r2SCAN meta-GGA predicts that ThCoBN in P4/nmm has an electric field gradient Vzz at N of 0.83 ×10²¹ V/m², an electric field gradient asymmetry η at the nitrogen nucleus of 0.00, a modulus of the nitrogen nuclear quadrupole coupling e²Qq/h of 0.412 MHz and a max. NQR freq. (N) of 0.309 MHz.
r2SCAN meta-GGA predicts that Tl3Fr2F5 in No. 12 has a Tl–F nearest-neighbor distance of 2.63 Å and a Fr–F nearest-neighbor distance of 3.13 Å.